{"compound": "α-cristobalite SiO2(101) with 4.9 single silanols per nm²", "system": "band of the bend of OH bonded to Hf (2 modes per cell) at the reacting site before the step Hf-O-H* + Zr(NMe2)4 → Hf-O-Zr(NMe2)3* + HNMe2 (earlier: HfCl4 binds at O-H and loses Cl as HCl, then H2O replaces the grafted group's Cl with OH, releasing HCl (three times)), 1.6 nm² cell", "method": "r²SCAN+rVV10", "remark": "less sure, as it couples to atoms that were held", "share of the named motion in the band [%]": 58}